Simulation summary

With HSE06, we obtain for Si-site Ti next to Si-site C in beta-silicon nitride (#176) (charge +1, spin 1/2, about C1 symmetry, nucleus: N with 3 Si at 1.73 Å, 2.8 Å from the atom with the most spin) a ¹⁴N A-tensor eigenvalue of smallest magnitude of 0.31 MHz, a ¹⁴N principal hyperfine coupling constant (middle by magnitude) of 0.33 MHz, a largest-magnitude principal value of the ¹⁴N hyperfine tensor of 3.87 MHz and a core polarisation term of the ¹⁴N isotropic HFCC of -0.96 MHz.